## bare W(110), reaction HfCp2Me2 → Hf(C5H5)2Me* + Me* (HfCp2Me2 = bis(cyclopentadienyl)dimethylhafnium) at a full inhibitor layer of ethanol (bound by EtOH → C2H5O* + ½ H2; 6.7 per nm²), less one molecule per cell,, 1.48 nm² cell, gas at 10 Pa
transition-state theory on rev-vdW-DF2//r²SCAN+rVV10 results
remark: not checked against measurements; an unconfirmed saddle; the reference layer relaxed to a lower form; with estimated vibrations
Arrhenius activation energy of the reaction from the adsorbed state (250 °C): 2.18 eV
log10 of the rate constant of the reaction from the adsorbed state in s⁻¹ (250 °C): -11.0
log10 of the forward rate per site in s⁻¹, ignoring the reverse reaction (250 °C): -20.4